DFT results

With r2SCAN+rVV10, we obtain for SnSb4 (space group R-3m) a K_0 of 61 GPa. With r2SCAN+rVV10, we obtain for LiBe2GaSe4 (space group Pc) a K_0 of 61 GPa. With PBEsol, we obtain for TiTa2Re2 (space group I4/mmm) a K_0 of 256 GPa. With r2SCAN, we obtain for NiCrO2 (space group C2/m) a K_0 of 171 GPa. Calculations on Ru5Si3 (space group P4/mmm) with r2SCAN yield a K_0 of 285 GPa. Calculations on GeSiB5 (space group Cm) with r2SCAN+rVV10 yield a K_0 of 163 GPa. With r2SCAN, we obtain for MgO (space group P63/mmc) a K_0 of 165 GPa. In the lab, MgO (periclase, Fm-3m) shows a bulk modulus of 162.2 GPa. Calculations on Nd3Au3As4 (space group I-43d) with r2SCAN yield a K_0 of 90 GPa.